Q: What does r2SCAN+rVV10 give for ordered Mo0.5W0.5O2F2 [C2/m]?
A: The mixing energy relative to WO2F2 and MoO2F2 in the Cmcm structure is 6.352 meV atom⁻¹.

Q: What does GGA-PBEsol give for indium substituting for gallium (In_Ga) in Zn2Ga [I4/mmm] (1 in 9)?
A: The substitution energy is 0.3 eV.

Task: estimate the r²SCAN result for a (010)-oriented surface of Hf5TaC6 [C2/m] (14.6 Å film).
Answer: avg. NN distance r_NN 2.228 Å, geometric slab thickness excluding atomic radii 12.81 Å and shortest interatomic distance d_min 2.127 Å

Q: What does r²SCAN give for a (101)-oriented surface of θ-Al2Cu (3.8 Å film)?
A: The avg. NN distance r_NN is 2.456 Å, the geometric slab thickness excluding atomic radii is 2.282 Å and the shortest interatomic distance d_min is 2.435 Å.

Task: estimate the r²SCAN result for a (100)-oriented surface of CaMnRhP2 [I-4m2] (7.9 Å film).
Answer: net spin moment 0.6 μ_B/atom

Task: estimate the WC result for a (110)-oriented surface of MgNbRuAl [F-43m] (4.4 Å film).
Answer: work function Φ 3.8 eV

Q: What does r2SCAN+SOC give for a (11-20)-oriented surface of Ba2AgAuAs2 [P-6m2] (6.8 Å film)?
A: The electron affinity χ is 3.5 eV.

Task: estimate the r²SCAN result for ruthenium substituting for manganese (Ru_Mn) in a sheet of Mn2NiO8 (1 in 6) (remark: doubtful).
Answer: work function Φ 7.2 eV

Task: estimate the GGA-PBEsol result for a neutral tellurium-on-bismuth antisite defect (Te_Bi) in In4BiTe3 [I4/mmm] (32-atom cell, from the pure elements).
Answer: formation energy E_f -0.6 eV

Task: estimate the GGA-PBEsol result for LaNiBi [P63/mmc].
Answer: D(E) averaged from about 0.4 eV below to about 0.4 eV above E_F 0.554 states/eV per atom

Task: estimate the GGA-PBEsol result for SrZn3 [Pmmn].
Answer: formation energy per atom -0.2 eV/atom

Task: estimate the HSE06 result for a neutral Pd-on-Ge antisite (next to 4 Pd and 5 Pt) in PdPt3Ge2 [Pmc21] (24-atom cell, from the pure elements) (remark: doubtful: it includes the strain energy of another functional's geometry).
Answer: formation energy E_f 2.5 eV